DFT results

With r²SCAN+D3(BJ), we obtain for the (11-20) facet of corundum-type O3Ti2 (R-3c) (7.6 Å film) an electron affinity of 3.74 eV. With r²SCAN+rVV10, we obtain for the (100) surface of PbB2Se4 (I422) (3.7 Å film) an electron affinity of 4.43 eV.